Computed values

Ba₄Ir₃NbO₁₂ (R3̄m, #166) by r2SCAN -> 1D u_rms(Ba) at 298 K 0.084 Å, 1D u_rms(Ir) at 298 K 0.054 Å, 1D u_rms(Nb) at 298 K 0.056 Å, 1D u_rms(O) at 298 K 0.085 Å
MgBeSn₂As₄ (I4̄, #82), electron transport by HSE06+SOC -> absolute Seebeck coefficient S(T = 600 K) at doping level N = 1e+18 cm⁻³ -482 μV/K, absolute Seebeck coefficient S(T = 600 K) at doping level N = 1e+19 cm⁻³ -289 μV/K, absolute Seebeck coefficient S(T = 600 K) at doping level N = 1e+20 cm⁻³ -129 μV/K, absolute Seebeck coefficient S(T = 600 K) at doping level N = 1e+21 cm⁻³ -75 μV/K